Within DFT-HSE06, Li2PbO3 in C2/c, monoclinic is found to have a calculated band gap of 2.4 eV.